DFT results

Crystal	System	Functional	Remark	Result
gas-phase reaction Mo(acac)3 → Mo(acac)2(CH3) + CH3C(O)CHCO	acac: acetylacetonate	ωB97M-V//PBE0-D3(BJ)	this method missed its lab check on main-group barriers; the saddle lies below the separated products; a bond opens before this saddle, over an unknown barrier	activation enthalpy at 298 K (one step) 268.3 kJ/mol
Cd-doped, O-deficient tetragonal ZrO$_{2}$ (P42/nmc) with Cd on 3.12% of cation sites and compensating vacancies on 1.56% of O sites	fully relaxed, single Zr$_{31}$CdO$_{63}$ SQS	DFT-PBEsol	not checked against measurements	mean optical permittivity 5.55
Er-doped, O-deficient tetragonal HfO$_{2}$ (P42/nmc) with Er on 12.5% of cation sites and compensating vacancies on 3.12% of O sites	fully relaxed, single Hf$_{28}$Er$_{4}$O$_{62}$ SQS	DFT-r2SCAN	not checked against measurements; the tetragonal cell is distorted, and is tetragonal only on average	shortest edge of the pseudocubic cell 5.111 Å; middle edge of the pseudocubic cell 5.113 Å; longest edge of the pseudocubic cell 5.143 Å
gaseous Sb(OEt)3⁺	doublet, rearranged, cation of: triethoxoantimony	ωB97X-D3(BJ)	-	shortest Sb-O distance 1.889 Å